{"compound": "amorphous In-Zn-O with In:Zn = 1:1", "system": "O atom (bonded to 3 In and 1 Zn; 2.92 Å from the defect) at an O vacancy holding one H (charge +1; as H on metal; the missing O was bonded to 3 In and 1 Zn; nearest metals Zn at 2.0 Å, In at 2.2 Å, In at 2.2 Å, In at 2.7 Å and Zn at 3.3 Å)", "method": "r2SCAN", "remark": "such values missed their lab check; a learned potential made the glass", "oxygen-17 quadrupolar coupling C_Q [MHz]": -2.63, "electric field gradient asymmetry parameter": 0.36}
{"compound": "low-density amorphous InGaZnO4 (5.24 g/cm³)", "system": "O atom (bonded to 1 Ga and 2 Zn; 2.81 Å from the defect) at interstitial H (charge -1; as H on metal; nearest metals Zn at 1.6 Å, Zn at 1.8 Å, Zn at 3.3 Å, Ga at 3.4 Å and Ga at 3.7 Å)", "method": "r2SCAN", "remark": "such values missed their lab check; a learned potential made the glass; usually not the lowest form at this charge; the sign means little, as η is near 1", "oxygen-17 quadrupolar coupling C_Q [MHz]": 4.34, "electric field gradient asymmetry parameter": 0.93}